Simulation summary

* Ir(111), with a quarter layer of O in fcc hollows (2×2), recoil ejection of O from the surface, outermost surface O, 3-fold coordinated to Ir, kicked straight out along the normal, lateral cell area 1.02 nm², 0 K: DFT (r2SCAN) average O-Ir bond length to the surface before the kick 2.04 Å, Bader charge on the kicked O atom before the kick -0.78 e, mean partial charge from Bader analysis on the iridium attached to it before momentum transfer 0.21 e